First-principles data

oxidative addition Ru(CO)3(g) + HF(g) → RuHF(CO)3(g) by ωB97X-D3(BJ) → activation entropy at 298 K and 1 bar relative to the separated reactants on the singlet surface -142.9 J/(mol K), ZPE contribution to ΔH‡ relative to the separated reactants on the singlet surface -1.8 kJ mol⁻¹
gas-phase abstraction Rh(C2H4)2(acac) + Cl → Rh(CH3C(O)CHC(CH2)O)(C2H4)2 + HCl, acac: acetylacetonate by ωB97X-D3(BJ) → Δ‡S at 298 K and 1 bar (doublet PES, referenced to separated reactants) -109.1 J/(mol K), ZPE contribution to ΔH‡ relative to the separated reactants on the doublet surface -18.3 kJ mol⁻¹
oxidative addition Co(CO)2(NO)(g) + HBr(g) → CoHBr(CO)2(NO)(g) by ωB97X-D3(BJ) (remark: spin-contaminated) → activation entropy at 298 K and 1 bar relative to the separated reactants on the singlet surface -144.7 J/(mol K), ZPE contribution to ΔH‡ relative to the separated reactants on the singlet surface 2.7 kJ mol⁻¹
the gas-phase protolysis Al(CH3O)(CH3)Cl + CH3OH → Al(CH3O)2Cl + CH4 by ωB97X-D3(BJ) → activation entropy at 298 K and 1 bar relative to the separated reactants on the singlet surface -164.9 J/(mol K), ZPE contribution to ΔH‡ relative to the separated reactants on the singlet surface -4.6 kJ mol⁻¹